| Compound | System | Theory | Remark | Mean bond distance of the stretching bonds [Å] |
|---|---|---|---|---|
| SiO$_{2}$(101) (α-cristobalite, 4.9 single silanols/nm²) | band of the O-H stretch of hydrogen-bonded OH bonded to Si (one mode per cell) at the reacting site after the step O-Ru(C5H5)* + H2O → O-Ru(OH)* + CpH (earlier: RuCp2 binds at O-H and loses Cp as CpH), supercell cross-section 1.6 nm² | PBEsol | the product may have lower forms | 1.001 |